When W2CrTe4Se2 (space group P3m1) is calculated with HSE06 hybrid DFT, the density of states within about 0.2 eV of the Fermi level is 0.265 states/eV per atom, the spin polarisation near the Fermi level is 40.56 % and the largest spin moment on one atom is 3.125 μB.
We ran r2SCAN meta-GGA on GeRhF6 (space group R-3) and found that its density of states within about 0.2 eV of the Fermi level is 0.454 states/eV per atom, its spin polarisation near the Fermi level is 100 % and its largest spin moment on one atom is 0.876 μB.
When molybdenum disulfide (space group No. 186) is calculated with TPSS, the density of states within about 0.2 eV of the Fermi level is 0.406 states/eV per atom.
When PdAu (space group Pm-3m) is calculated with r²SCAN+SOC, the density of states within about 0.2 eV of the Fermi level is 0.719 states/eV per atom.
We ran MGGAC on 1T-titanium diselenide and found that its density of states within about 0.2 eV of the Fermi level is 0.136 states/eV per atom.
When WAg (space group No. 221) (at 3 GPa) is calculated with DFT (PBEsol), the density of states within about 0.2 eV of the Fermi level is 1.218 states/eV per atom and the mean Fermi velocity is 3.918 10⁵ m/s.
We ran DFT (PBEsol) on CaNi3Si2 (space group No. 191) (-2% biaxial strain in the (10-10) plane) and found that its density of states within about 0.2 eV of the Fermi level is 0.604 states/eV per atom, its energy relative to the unstrained cell is 10.59 meV/atom and its mean in-plane stress, positive in tension is -6.334 GPa.
We ran DFT (PBEsol) on LaRu2In2B (space group No. 123) and found that its density of states within about 0.2 eV of the Fermi level is 0.355 states/eV per atom.